{"formula": "orthorhombic ordered Ge0.5Si2.5C", "sg": "Pmm2", "case": "ε_[100] = +3.6%, uniaxial", "xc": "r²SCAN+SOC", "calculated band gap [eV]": 0.00}
{"formula": "monoclinic SnSi4O9", "sg": "C2", "xc": "evGW@r²SCAN", "calculated band gap [eV]": 6.15}
{"formula": "monoclinic C2H3AgClN", "sg": "P2_1/m", "case": "P = 4.5 GPa", "xc": "evGW0@PBEsol", "calculated band gap [eV]": 5.18}
{"formula": "orthorhombic Hg3ZnS2Te2", "sg": "Pmm2", "case": "+1.2% equibiaxial strain in (001)", "xc": "PBEsol+D3", "calculated band gap [eV]": 0.00}
{"formula": "In2GaAlN4", "sg": "P3m1", "xc": "HSE06", "calculated band gap [eV]": 1.52}
{"formula": "rhombohedral KAlSbH", "sg": "R3m", "case": "-2% equibiaxial strain in (0001)", "xc": "HSE06", "calculated band gap [eV]": 2.30}
{"formula": "monoclinic ordered Hf0.5Zr0.5S2", "sg": "P2/m", "case": "-2.4% equibiaxial strain in (001)", "xc": "TASK", "calculated band gap [eV]": 1.37}
{"formula": "monoclinic Si7C", "sg": "Pm", "case": "with the lattice vectors of Ge7C", "xc": "PBEsol", "calculated band gap [eV]": 0.00}
{"formula": "PbO", "sg": "Pnma", "xc": "HSE06", "calculated band gap [eV]": 2.54, "observed": "PbO (litharge (α, tetragonal), P4/nmm): band gap = 1.9 eV"}
{"formula": "trigonal W5AlN6", "sg": "P3m1", "xc": "HSE06", "calculated band gap [eV]": 0.00}
{"formula": "rhombohedral ordered Mg0.6Cd0.4O", "sg": "R-3m", "xc": "HSE06", "calculated band gap [eV]": 3.27}
{"formula": "tetragonal B2AsN", "sg": "P-4m2", "case": "+0.5% equibiaxial strain in (001)", "xc": "HISS", "calculated band gap [eV]": 1.23}
{"formula": "rhombohedral InGeTe2", "sg": "R-3m", "case": "ε_[1-100] = +0.5%, uniaxial", "xc": "PBEsol", "calculated band gap [eV]": 0.00}
{"formula": "monoclinic Y6Si3TeS2", "sg": "C2/m", "xc": "rSCAN", "calculated band gap [eV]": 0.00}
{"formula": "tetragonal LaAu2Sn2", "sg": "I4/mmm", "case": "with the lattice vectors of LaAu2Ge2", "xc": "WC", "calculated band gap [eV]": 0.00}
{"formula": "trigonal SrMg5As4", "sg": "P-3m1", "xc": "HSE06", "calculated band gap [eV]": 1.66}
{"formula": "CsLuS2", "sg": "P63/mmc", "xc": "WC", "calculated band gap [eV]": 2.01}
{"formula": "NiAs-type BaO", "sg": "P63/mmc", "xc": "WC", "calculated band gap [eV]": 2.35, "observed": "BaO (rocksalt, Fm-3m): band gap = 4.0 eV"}
{"formula": "monoclinic Zr2SnS6", "sg": "C2/m", "xc": "HSE06", "calculated band gap [eV]": 1.50}
{"formula": "hexagonal cadmium selenide", "case": "ε_[1-100] = +1%, uniaxial", "xc": "HSE06", "calculated band gap [eV]": 1.54, "observed": "unstrained CdSe (P63mc): band gap = 1.7 eV (300 K)"}
{"formula": "tetragonal TiPt5P", "sg": "P4/mmm", "xc": "HSE06", "calculated band gap [eV]": 0.00}
{"formula": "rhombohedral Sr2TlInCl6", "sg": "R3", "xc": "HSE06", "calculated band gap [eV]": 4.64}
{"formula": "NiAlPSe", "sg": "R3m", "xc": "TPSS", "calculated band gap [eV]": 0.00}
{"formula": "tetragonal ordered CaS0.5Se0.5", "sg": "P4/mmm", "xc": "TASK", "calculated band gap [eV]": 3.62}